DFT results

rev-vdW-DF2 on r2SCAN+rVV10 geometries gives one CH4 molecule in amorphous As2Se3 (at one cell's bottleneck, centred 2.14 Å from the nearest atom of the undisturbed glass, closest contact H to As 2.55 Å) (remark: not checked against measurements; a learned potential made the glass; one of the path's saddles is unconfirmed, so the barrier may be too low; a lower path may be missing) a barrier to permeation (highest point of the easiest path through the glass, relative to the free gas) of 0.68 eV and a barrier to diffusion (highest point of the easiest path through the glass, relative to the lowest site) of 0.90 eV.